According to r2SCAN+rVV10, the etch step (*Ge)2(*GeH)GeH + MeOH(g) → (*Ge)2(*GeH)Ge(OCH3) + H2(g) (MeOH replacing H) on dimerized Ge(100)-(2×1) with one terminal Ge-H bond per dimer atom (simulation box with 1.28 nm² in-plane area) (remark: this method missed its lab check on barriers) has an E<sub>act</sub> (adsorbed reactants → TS) of 1.66 eV, a barrier height relative to the separated reactants of 1.35 eV, an E(TS) − E(adsorbed products) of 1.60 eV and an overall energy barrier (largest increase from any state to a subsequent one, including desorption) of 1.66 eV.
At the r2SCAN+rVV10 level, the reaction SiMe3(OMe) → C4H11OSi* + H* (by C-H scission, on the surface's metal atoms; SiMe3(OMe) = methoxytrimethylsilane) on clean (100) surface of TiN (1.16 nm² of surface per supercell) (remark: this method missed its lab check on barriers) shows a surface reaction barrier starting from the adsorbed state of 1.55 eV and a TS energy relative to separated reactants of 0.52 eV.
At the rev-vdW-DF2//r2SCAN+rVV10 level, the reaction O-MoCl4* + AlHMe2 → O-MoHCl3* + AlMe2Cl (ligand swap with a co-reactant; following O-H* + MoCl5 → O-MoCl4* + HCl; the grafted Mo is bonded to one O of the surface) on SiO<sub>2</sub>(101) surface (α-cristobalite) bearing 4.9 OH/nm² as single silanols (slab model with a 1.63 nm² lateral cell) (remark: not checked against measurements; a lower path may exist) shows a barrier height referenced to the adsorbed state of 0.10 eV, a transition state energy with respect to the isolated reactants of -1.45 eV, a reverse activation barrier measured from the adsorbed final state of 0.25 eV and an overall energy barrier including desorption (largest rise from any state to a later one) of 1.00 eV.
At the optB88-vdW//r2SCAN+rVV10 level, the reaction BuPO3H2 → O2P(OH)Bu* + H* (by O-H scission; BuPO3H2 = butylphosphonic acid) on W native oxide, modeled as a-WO<sub>3</sub> with 4.1 OH/nm² (1.46 nm² of surface per supercell) (remark: r2SCAN+rVV10 missed its lab check on barriers; a lower path may exist; one patch of a glass that a learned potential made) shows a surface reaction barrier starting from the adsorbed state of 0.48 eV and a TS energy relative to separated reactants of -1.26 eV.
According to RPBE//r2SCAN+rVV10, the reaction Sn (adatom) + Ge (top layer) → Sn (top layer) + Ge (adatom) (an adatom's exchange into the top layer) on unpassivated, adsorbate-free Ge(001) surface, 2×1 (slab model with a 2.56 nm² lateral cell) (remark: not checked against measurements; its electronic state is in doubt) has an activation energy barrier (E<sub>a</sub>) of 0.62 eV and a reverse activation barrier E<sub>a</sub>(rev) of 0.30 eV.
According to rev-vdW-DF2//r2SCAN+rVV10, the etch step NF3(g) → F (on 3 Cu) + NF2 (on 1 Cu) (NF3 breaking its N-F bond) on pristine Cu(111) surface (periodic surface cell, 0.88 nm² in area) (remark: not checked against measurements; a structure isn't fully relaxed) has an E(TS) − E(adsorbed state) of 0.29 eV, a TS energy relative to separated reactants of 0.19 eV, a barrier height for the reverse reaction of 1.79 eV and an effective barrier, defined as the largest rise from any state to a later state of 0.29 eV.
At the rev-vdW-DF2//r2SCAN+rVV10 level, the reaction O-H* + O-AlMe2* → (O)2AlMe* + CH4 (later ligand exchange; following O-H* + AlMe3 → O-AlMe2* + CH4; the grafted Al is bonded to one O and one OH of the surface) on hydroxylated α-Al2O3(0001), with 15.3 bridging OH per nm² (1.37 nm² cell) (remark: r2SCAN+rVV10 missed its lab check on barriers) shows an activation energy barrier (E<sub>a</sub>) of 0.73 eV and a reverse activation barrier measured from the adsorbed final state of 1.97 eV.
At the r2SCAN+rVV10 level, the reaction N-H* + BCl3 → N-BCl2* + HCl (first ligand exchange) on (10-10)-oriented AlN functionalized with a single NH<sub>2</sub> at every surface Al site and a single H at every surface N site (simulation box cross-sectional area: 0.93 nm2) (remark: this method missed its lab check on barriers; a lower path may exist) shows an E<sub>act</sub> (adsorbed reactants → TS) of 0.22 eV, an E<sub>TS</sub> relative to the separated reactants of -1.45 eV, a reverse barrier (from an intermediate) of 0.22 eV and an overall energy barrier including desorption (largest rise from any state to a subsequent one) of 1.26 eV.
According to HSE06-D3(BJ)//r2SCAN+rVV10, the etch step (*O)2(*SiF)SiF + HF(g) → (*O)(*SiF)SiF2 + *OH (HF breaking the Si-O back bond; O inserted in two of its back bonds) on dimerized Si(100)-(2×1) with one terminal Si-F bond per dimer atom (simulation box with 1.18 nm² in-plane area) (remark: r2SCAN+rVV10 missed its lab check on barriers) has an E<sub>act</sub> (adsorbed reactants → TS) of 0.91 eV, a barrier height relative to the separated reactants of 0.66 eV, a backward barrier of 1.06 eV and an overall E<sub>a</sub> (max. rise from any state to a later state) of 0.91 eV.
According to HSE06-D3(BJ)//r2SCAN+rVV10, the etch step (*N)2(*NH)Si(SH) + H2O(g) → (*N)2(*NH)Si(OH) + H2S(g) (H2O replacing SH) on (0001) face of beta-Si<sub>3</sub>N<sub>4</sub> carrying 6.0 NH<sub>2</sub> and 6.0 NH groups per square nanometer (simulation box with 1.50 nm² in-plane area) (remark: r2SCAN+rVV10 missed its lab check on barriers; a higher saddle may lie on the way) has an E<sub>act</sub> (adsorbed reactants → TS) of 1.89 eV, a barrier height relative to the separated reactants of 1.50 eV and an E(TS) − E(adsorbed products) of 2.39 eV.
At the ωB97M-V//r2SCAN+rVV10 level, the ligand transfer F* + SiCl4 → Cl* + SiFCl3, which hands Cl to a top Ga atom (originally bonded to 3 F and 2 O; already with 1 Cl in place of as many F) on F-terminated β-Ga<sub>2</sub>O<sub>3</sub>(010) (11.6 F/nm²) (periodic surface cell, 1.37 nm² in area) (remark: r2SCAN+rVV10 missed its lab check on barriers; a lower path may exist; the surface is metastable, as it has a lower form) shows an E(TS) − E(adsorbed state) of 1.43 eV, a TS energy relative to separated reactants of 0.73 eV, a reverse reaction barrier with the products still adsorbed of 1.92 eV and an overall barrier including desorption (largest rise from any state to a later one) of 1.43 eV.
At the r2SCAN+rVV10 level, the reaction C2H2(g) → C2H2* (addition to dangling bonds; one C atom bonds to each site) at two neighbouring top atoms (bare C and bare C) on otherwise H-covered 4H-SiC(000-1) (0.98 nm² cell) (remark: this method missed its lab check on barriers; a spin crossing wasn't calculated; its electronic state is in doubt) shows a barrier height referenced to the adsorbed state of 0.13 eV, a transition state energy with respect to the isolated reactants of -0.10 eV and a reverse activation barrier E<sub>a</sub>(rev) of 4.29 eV.